Calculated properties

formula	space group	system	theory	result
CoPt4	I4/mmm	Ni substituting for Co, 1 in 5	GGA-PBEsol	N(E) within ~0.4 eV of EF 1.288 states/eV per atom; spin polarization ratio near the Fermi energy -15.34 %; total magnetization of the cell 12.95 μB; maximum spin magnetic moment on a single atom 1.979 μB
Y₂Cu₂Se	P6̄m2	-	r²SCAN	N(E) within ~0.4 eV of EF 0.570 states/eV per atom
Y₄SnN₂S	P6̄m2	Se_S, 1-in-4 replacement	GGA-PBEsol	N(E) within ~0.4 eV of EF 0.322 states/eV per atom
MgNi3	P-4m2	-	SCAN+rVV10	N(E) within ~0.4 eV of EF 1.090 states/eV per atom
CaPd₃Au₂	P6/mmm	-	GGA-PBEsol	N(E) within ~0.4 eV of EF 0.571 states/eV per atom
AuAg₄Ga	Amm2	Ge_Ga, 1-in-6 replacement	r²SCAN	N(E) within ~0.4 eV of EF 0.265 states/eV per atom
Sc₂PdAg	P4/mmm	neutral V_Ag, 32-atom supercell	GGA-PBEsol	N(E) within ~0.4 eV of EF 0.887 states/eV per atom
TiNbGe	I4/mmm	Sn_Nb, 1-in-10 replacement	HSEsol	N(E) within ~0.4 eV of EF 0.406 states/eV per atom